First-principles data

At the EAM (force field) level, the (110) tetragonal TiPd4 surface (space group #87) (d_slab = 8.7 Å) shows a surface energy per unit area of 1.8 J/m².
At the r2SCAN+SOC level, PbCdZn2Se4 (space group I-4) shows an average electron effective mass of 0.32 m₀.
At the HSE12s level, the (100) monoclinic NbPt2Pd6 surface (space group #12) (d_slab = 11.1 Å) (remark: doubtful: it includes the strain energy of another functional's geometry) shows a surface energy per unit area of 1.5 J/m².
At the DFT (r2SCAN) level, tetragonal CrFePt6 (space group #123) shows a magnetization M of 1.0 μ_B/atom.
At the HSE03 level, the (110) orthorhombic Ni5Si2 surface (space group #66) (d_slab = 10.0 Å) shows a computed band gap of 0.0 eV.
According to PBEsol+DMFT, a sheet of Ni5AsTe2 (space group I4/mmm) (3 layers) has a maximum long-time d-shell magnetic moment in the paramagnetic phase of 0.099 μ_B, a max. instantaneous d moment of 0.996 μ_B and a quasiparticle mass enhancement of 1.389.
According to r2SCAN+rVV10, the (110) surface of Ti7Mn2 (space group C2/m) (11.5 Å film) has a D(E) averaged from about 0.2 eV below to about 0.2 eV above EF of 0.969 states/eV per atom.
At the hybrid DFT (HSE06) level, the (110) surface of Pd3CuIn2 (space group P4/mmm) (4.6 Å film) (remark: doubtful: it includes the strain energy of another functional's geometry) shows a surface energy per unit area of 0.9 J/m².
At the DFT-LDA level, a neutral vacancy on the Zn sublattice (site 1 of 2) in monoclinic Mg3Zn4O7 (space group #12) (supercell size: 42 atoms, reference: pure elements) (remark: doubtful: it includes the strain energy of another functional's geometry) shows a defect formation enthalpy ΔHf of 4.7 eV.
According to DFT (PBEsol), the (001) surface of TaGe (space group P213) (7.6 Å film) has a D(E) averaged from about 0.2 eV below to about 0.2 eV above EF of 0.536 states/eV per atom.
According to DFT (r2SCAN), FrRbK2Cl4 (space group P2/m) has a V/N of 36 Å³/atom.
At the HSE12s level, a Hf substitutional on Ti in Heusler TiCu2Al (1 of 8 replaced) shows a D(E) averaged from about 0.4 eV below to about 0.4 eV above EF of 0.334 states/eV per atom.
According to WC, the (100) tetragonal BaScSi surface (space group #129) (d_slab = 9.5 Å) (remark: doubtful: it includes the strain energy of another functional's geometry) has a surface energy per unit area of 0.9 J/m².
According to TM, a neutral vacancy on the Y sublattice in tetragonal YInAl2N4 (space group #82) (40-site supercell) has a net spin magnetic moment per cell of 2.996 μ_B and a highest spin moment of any atom of 0.417 μ_B.
According to SevenNet-l3i5 (machine-learned potential), RbLiGeF6 (space group P312) has a second-order elastic constant C44 of 14.25 GPa, a νH of 0.290, an aggregate compressional wave velocity VP of 3.864 km/s, a polycrystalline transverse sound velocity of 2.102 km/s and an elastic Debye temperature θD of 275.9 K.
According to DFT (PBEsol), a Hg substitutional on B in monoclinic K2LiBO3 (space group #5) (1 of 4 replaced) has a net spin magnetic moment per cell of 1 μ_B and a highest spin moment of any atom of 0.453 μ_B.